Formula, Symmetry, Case, Theory, Remark, Result
Ta2FeBa3O9, "P-3m1, no. 164", -, PBEsol, -, density of states within about 0.4 eV of the Fermi level 0.198 states/eV per atom; spin polarisation near the Fermi level -99.96 %; shear modulus (Hill average) 78.64 GPa; Young's modulus (Hill average) 202.0 GPa; elastic constant C11 268.1 GPa; elastic constant C12 103.3 GPa
ZnPd2Sr, "C2/m, no. 12", "neutral V_Sr (20-fold site), 36-atom cell", HSE06, -, density of states within about 0.4 eV of the Fermi level 0.260 states/eV per atom
Ti4MnCu, P4/mmm, "Zr substituting for Ti (13-fold site), 1 in 16", PBEsol, -, density of states within about 0.4 eV of the Fermi level 1.284 states/eV per atom
D022 Pd3V, -, "Au_Pd (site 1 of 2), 1 in 24", r2SCAN, -, density of states within about 0.4 eV of the Fermi level 0.811 states/eV per atom; spin polarisation near the Fermi level 40.41 %; largest spin moment on one atom 1.346 μB
MnB4, "Pnnm, no. 58", -, PBEsol, -, density of states within about 0.4 eV of the Fermi level 0.220 states/eV per atom; spin polarisation near the Fermi level 0.52 %; shear modulus (Hill average) 251.1 GPa; Young's modulus (Hill average) 583.2 GPa; largest spin moment on one atom 0.537 μB; Poisson's ratio (Hill average) 0.161
D022 TaAl3, I4/mmm, "Au substituting for Al (site 1 of 2), 1 in 27", r2SCAN+SOC, -, density of states within about 0.4 eV of the Fermi level 0.229 states/eV per atom
Sn14SiC, "I-42m, no. 121", -, PBEsol, -, density of states within about 0.4 eV of the Fermi level 0.200 states/eV per atom; energy of mixing from Sn7Si and Sn7C in the P-4m2 structure -20.26 meV/atom
IrCaP, "P213, no. 198", -, LDA, -, density of states within about 0.4 eV of the Fermi level 0.238 states/eV per atom
A15 Cr3Si, -, "Sn_Cr, 1 in 24", LDA, -, density of states within about 0.4 eV of the Fermi level 0.760 states/eV per atom
FeHf6Ge2, "P31m, no. 157", "neutral V_Hf (14-fold site), 27-atom cell", HSE06, -, density of states within about 0.4 eV of the Fermi level 0.620 states/eV per atom
In2Au3Ag3, "C2, no. 5", -, r2SCAN, doubtful, density of states within about 0.4 eV of the Fermi level 0.307 states/eV per atom
NiCoSi, "Pnma, no. 62", "Cr_Si, 1 in 8", PBEsol, "doubtful: the average over energy may be far from the value at the Fermi level itself, and can even change the other way", density of states within about 0.4 eV of the Fermi level 0.841 states/eV per atom